* BiSbSe₄ (P-1, #2): PET-MAD-S 1.6+D3(BJ) (machine-learned potential) Hill-averaged shear modulus GH 9.75 GPa, Hill-averaged Young's modulus 25.70 GPa, Γ-point frequency of the computational cell's topmost phonon branch 255.0 1/cm, energy of mixing ΔE_mix (reference states: SbSe₂ and BiSe₂, both in space group C2/m) 0.685 meV/atom, Poisson's ratio νH in the Hill approximation 0.318
* Rb2NbI6 (Fm-3m): PET-OMAD-S (machine-learned potential) Hill-averaged shear modulus GH 6.71 GPa, Hill-averaged Young's modulus 17.22 GPa, elastic stiffness coefficient c11 18.54 GPa, elastic stiffness coefficient c12 10.62 GPa, elastic stiffness coefficient c44 9.55 GPa, Γ-point frequency of the computational cell's topmost phonon branch 184.0 1/cm
* VHf₂NbC₄ (C2/m, #12): MACE-MPA-0 (machine-learned potential) Hill-averaged shear modulus GH 184.7 GPa, Hill-averaged Young's modulus 454.9 GPa, Poisson's ratio νH in the Hill approximation 0.232, longitudinal wave velocity of the polycrystalline aggregate 7.251 km/s, shear sound speed (polycrystalline) 4.286 km/s, Debye temperature (elastic) 629.3 K
* PdNi₃GeSi (P3m1, #156): PET-OMat-S (machine-learned potential) Hill-averaged shear modulus GH 52.38 GPa, Hill-averaged Young's modulus 142.5 GPa, elastic stiffness coefficient c11 282.0 GPa, elastic stiffness coefficient c12 184.4 GPa, elastic stiffness coefficient c13 114.4 GPa, elastic stiffness coefficient c33 199.8 GPa
* Zr2Rh2Au (P4/mbm): PET-OMAD-S (machine-learned potential) Hill-averaged shear modulus GH 52.43 GPa, Hill-averaged Young's modulus 142.3 GPa, elastic stiffness coefficient c11 232.9 GPa, elastic stiffness coefficient c12 143.8 GPa, elastic stiffness coefficient c13 137.7 GPa, elastic stiffness coefficient c33 197.9 GPa
* Ta₅Pd (Cmmm, #65): EAM (force field) Hill-averaged shear modulus GH 60.82 GPa, Hill-averaged Young's modulus 164.3 GPa, Poisson's ratio νH in the Hill approximation 0.351, longitudinal wave velocity of the polycrystalline aggregate 4.118 km/s, shear sound speed (polycrystalline) 1.973 km/s, Debye temperature (elastic) 252.5 K
* Mg3HgTeSe3 (R3m): r2SCAN meta-GGA Hill-averaged shear modulus GH 15.78 GPa, Hill-averaged Young's modulus 42.51 GPa, energy of mixing ΔE_mix (reference states: Mg₃HgTe₄ and Mg₃HgSe₄, both in space group P-43m) 13.16 meV/atom, Poisson's ratio νH in the Hill approximation 0.347, longitudinal wave velocity of the polycrystalline aggregate 3.819 km/s, shear sound speed (polycrystalline) 1.848 km/s
* Hf2FeCoNi5 (P-1): MACE-MPA-0 (machine-learned potential) Hill-averaged shear modulus GH 72.81 GPa, Hill-averaged Young's modulus 191.7 GPa, Γ-point frequency of the computational cell's topmost phonon branch 318.3 1/cm, energy of mixing ΔE_mix (reference states: Hf₂FeCo₆ and Hf₂FeNi₆, both in space group C2/m) -5.532 meV/atom, Poisson's ratio νH in the Hill approximation 0.317, longitudinal wave velocity of the polycrystalline aggregate 4.998 km/s
* YScO3 (Pnma): r2SCAN meta-GGA Hill-averaged shear modulus GH 89.49 GPa, Hill-averaged Young's modulus 230.0 GPa, Poisson's ratio νH in the Hill approximation 0.285, longitudinal wave velocity of the polycrystalline aggregate 7.770 km/s, shear sound speed (polycrystalline) 4.260 km/s, Debye temperature (elastic) 613.4 K
* La₄CoBi₂ (Cmmm, #65): SevenNet-0 (machine-learned potential) Hill-averaged shear modulus GH 9.14 GPa, Hill-averaged Young's modulus 25.71 GPa, Poisson's ratio νH in the Hill approximation 0.406, longitudinal wave velocity of the polycrystalline aggregate 2.700 km/s, shear sound speed (polycrystalline) 1.073 km/s, Debye temperature (elastic) 115.4 K
* BaMnRuP₂ (I-4m2, #119): SevenNet-l3i5 (machine-learned potential) Hill-averaged shear modulus GH 37.16 GPa, Hill-averaged Young's modulus 96.11 GPa, elastic stiffness coefficient c11 141.1 GPa, elastic stiffness coefficient c12 54.71 GPa, elastic stiffness coefficient c13 53.60 GPa, elastic stiffness coefficient c33 100.6 GPa
* AgZnPSO₃ (P1, #1): SevenNet-l3i5 (machine-learned potential) Hill-averaged shear modulus GH 15.47 GPa, Hill-averaged Young's modulus 41.71 GPa, Γ-point frequency of the computational cell's topmost phonon branch 1005 1/cm, energy of mixing ΔE_mix (reference states: AgZnPO₄ and AgZnPS₄, both in space group I-4) -16.72 meV/atom, Poisson's ratio νH in the Hill approximation 0.348, longitudinal wave velocity of the polycrystalline aggregate 4.053 km/s
* Cs2TlAs (P21/m): PET-OMat-S (machine-learned potential) Hill-averaged shear modulus GH 5.42 GPa, Hill-averaged Young's modulus 13.42 GPa, Poisson's ratio νH in the Hill approximation 0.237, longitudinal wave velocity of the polycrystalline aggregate 1.761 km/s, shear sound speed (polycrystalline) 1.033 km/s, Debye temperature (elastic) 96.19 K
* Ga₅SbAs₂Se₃ (Pmm2, #25): HSE06 hybrid DFT Hill-averaged shear modulus GH 27.03 GPa, Hill-averaged Young's modulus 67.77 GPa, energy of mixing ΔE_mix (reference states: Ga₅As₃Se₃ and Ga₅Sb₃Se₃, both in space group Pmm2) 10.42 meV/atom, Poisson's ratio νH in the Hill approximation 0.254, longitudinal wave velocity of the polycrystalline aggregate 4.011 km/s, shear sound speed (polycrystalline) 2.305 km/s
* H₂HgNBr (Pmma, #51): MACE-MPA-0+D3(BJ) (machine-learned potential) Hill-averaged shear modulus GH 8.51 GPa, Hill-averaged Young's modulus 23.26 GPa, Γ-point frequency of the computational cell's topmost phonon branch 3285 1/cm, Poisson's ratio νH in the Hill approximation 0.366, longitudinal wave velocity of the polycrystalline aggregate 2.642 km/s, shear sound speed (polycrystalline) 1.214 km/s
* La₃IrPd₂Sn₃ (P-62m, #189): PET-OMat-S (machine-learned potential) Hill-averaged shear modulus GH 37.53 GPa, Hill-averaged Young's modulus 98.27 GPa, elastic stiffness coefficient c11 132.6 GPa, elastic stiffness coefficient c12 52.87 GPa, elastic stiffness coefficient c13 69.81 GPa, elastic stiffness coefficient c33 122.8 GPa
* Pd₆ZnSi (I4/mmm, #139): PET-OMat-S (machine-learned potential) Hill-averaged shear modulus GH 48.50 GPa, Hill-averaged Young's modulus 132.2 GPa, elastic stiffness coefficient c11 220.1 GPa, elastic stiffness coefficient c12 115.3 GPa, elastic stiffness coefficient c13 143.5 GPa, elastic stiffness coefficient c33 194.9 GPa
* PdPtNi₃GeSi₃ (Pm, #6): PET-OMat-S (machine-learned potential) Hill-averaged shear modulus GH 34.81 GPa, Hill-averaged Young's modulus 97.32 GPa, Γ-point frequency of the computational cell's topmost phonon branch 365.9 1/cm, energy of mixing ΔE_mix (reference states: Pd₂Ni₃GeSi₃ and Pt₂Ni₃GeSi₃, both in space group Amm2) -3.481 meV/atom, Poisson's ratio νH in the Hill approximation 0.398, longitudinal wave velocity of the polycrystalline aggregate 4.827 km/s
* TlCdCrCl₆ (P312, #149): MACE-MPA-0 (machine-learned potential) Hill-averaged shear modulus GH 6.10 GPa, Hill-averaged Young's modulus 16.01 GPa, elastic stiffness coefficient c11 33.53 GPa, elastic stiffness coefficient c12 16.69 GPa, elastic stiffness coefficient c13 7.90 GPa, elastic stiffness coefficient c33 13.70 GPa
* Mg₂CuNiGe₂ (Ibam, #72): MACE-MPA-0 (machine-learned potential) Hill-averaged shear modulus GH 30.45 GPa, Hill-averaged Young's modulus 80.50 GPa, Poisson's ratio νH in the Hill approximation 0.322, longitudinal wave velocity of the polycrystalline aggregate 4.654 km/s, shear sound speed (polycrystalline) 2.386 km/s, Debye temperature (elastic) 313.4 K
* Ti2N2O (Cmc21): DFT-LDA Hill-averaged shear modulus GH 25.02 GPa, Hill-averaged Young's modulus 68.81 GPa, Poisson's ratio νH in the Hill approximation 0.375, longitudinal wave velocity of the polycrystalline aggregate 6.534 km/s, shear sound speed (polycrystalline) 2.920 km/s
* Mn₃Co₂Te₆ (R-3, #148): PET-OMat-S (machine-learned potential) Hill-averaged shear modulus GH 28.94 GPa, Hill-averaged Young's modulus 70.13 GPa, elastic stiffness coefficient c11 76.46 GPa, elastic stiffness coefficient c12 15.15 GPa, elastic stiffness coefficient c13 27.93 GPa, elastic stiffness coefficient c33 69.93 GPa
* ZrAuIn (P-62m, #189): PET-OMat-S (machine-learned potential) Hill-averaged shear modulus GH 44.14 GPa, Hill-averaged Young's modulus 116.9 GPa, elastic stiffness coefficient c11 166.5 GPa, elastic stiffness coefficient c12 67.71 GPa, elastic stiffness coefficient c13 99.06 GPa, elastic stiffness coefficient c33 134.5 GPa
* Hg₄Zn₅CdS₆Te₄ (Cm, #8): Stillinger-Weber (force field) Hill-averaged shear modulus GH 25.70 GPa, Hill-averaged Young's modulus 68.93 GPa, Γ-point frequency of the computational cell's topmost phonon branch 422.1 1/cm, energy of mixing ΔE_mix (reference states: Hg₂Cd₃S₃Te₂ and Hg₂Zn₃S₃Te₂, both in space group R3m) 1.726 meV/atom, Poisson's ratio νH in the Hill approximation 0.341, longitudinal wave velocity of the polycrystalline aggregate 4.102 km/s
* Na2AgCl3 (Fmmm): r2SCAN meta-GGA Hill-averaged shear modulus GH 14.70 GPa, Hill-averaged Young's modulus 38.65 GPa, elastic stiffness coefficient c11 52.84 GPa, elastic stiffness coefficient c12 30.87 GPa, elastic stiffness coefficient c13 20.02 GPa, elastic stiffness coefficient c33 65.36 GPa
* Ti₄VAl (Amm2, #38): PET-MAD-S 1.6 (machine-learned potential) Hill-averaged shear modulus GH 34.33 GPa, Hill-averaged Young's modulus 93.41 GPa, Γ-point frequency of the computational cell's topmost phonon branch 331.9 1/cm, Poisson's ratio νH in the Hill approximation 0.360, longitudinal wave velocity of the polycrystalline aggregate 5.856 km/s, shear sound speed (polycrystalline) 2.736 km/s
* NaGe₆ (Cmcm, #63): MACE-MPA-0 (machine-learned potential) Hill-averaged shear modulus GH 22.79 GPa, Hill-averaged Young's modulus 59.69 GPa, Γ-point frequency of the computational cell's topmost phonon branch 240.5 1/cm, Poisson's ratio νH in the Hill approximation 0.310, longitudinal wave velocity of the polycrystalline aggregate 4.141 km/s, shear sound speed (polycrystalline) 2.175 km/s
* Ge-III: r2SCAN meta-GGA Hill-averaged shear modulus GH 55.25 GPa, Hill-averaged Young's modulus 128.7 GPa, elastic stiffness coefficient c11 172.5 GPa, elastic stiffness coefficient c12 18.29 GPa, elastic stiffness coefficient c13 27.90 GPa, elastic stiffness coefficient c33 97.69 GPa; vs observed: Ge (Fd-3m): Young's modulus = 130 GPa; Ge (diamond cubic, Fd-3m): shear modulus = 52 GPa (300 K, square root of c44(c11-c12)/2 from single-crystal constants)
* U₂SO₃Cl₄ (R3m, #160): MACE-MPA-0+D3(BJ) (machine-learned potential) Hill-averaged shear modulus GH 12.53 GPa, Hill-averaged Young's modulus 32.80 GPa, Γ-point frequency of the computational cell's topmost phonon branch 1035 1/cm, Poisson's ratio νH in the Hill approximation 0.308
* Co₃CuNi (Cm, #8): EAM (force field) Hill-averaged shear modulus GH 67.20 GPa, Hill-averaged Young's modulus 178.0 GPa, Γ-point frequency of the computational cell's topmost phonon branch 281.0 1/cm, energy of mixing ΔE_mix (reference states: Co₄Ni and Cu₄Ni, both in space group I4/m) 10.94 meV/atom, Poisson's ratio νH in the Hill approximation 0.324, longitudinal wave velocity of the polycrystalline aggregate 5.403 km/s
* Mg2Pd2Ag3Au9 (C2): EAM (force field) Hill-averaged shear modulus GH 28.97 GPa, Hill-averaged Young's modulus 80.84 GPa, Γ-point frequency of the computational cell's topmost phonon branch 307.2 1/cm, energy of mixing ΔE_mix (reference states: MgPdAu₆ and MgPdAg₆, both in space group I4/mmm) -2.791 meV/atom, Poisson's ratio νH in the Hill approximation 0.395, longitudinal wave velocity of the polycrystalline aggregate 3.408 km/s
* Ba₂AuP (R3m, #160): SevenNet-0 (machine-learned potential) Hill-averaged shear modulus GH 11.31 GPa, Hill-averaged Young's modulus 28.96 GPa, elastic stiffness coefficient c11 35.42 GPa, elastic stiffness coefficient c12 12.31 GPa, elastic stiffness coefficient c13 16.41 GPa, elastic stiffness coefficient c33 37.44 GPa